Simulation summary

amorphous In-Zn oxide (In:Zn = 1:5), O atom (bonded to 2 In and 2 Zn at 1.95 to 2.44 Å), defect-free, quenched sample 6
functional: r²SCAN with semicore states
remark: such values missed their lab check; a learned potential made the glass
oxygen-17 quadrupolar coupling C_Q: -2.12 MHz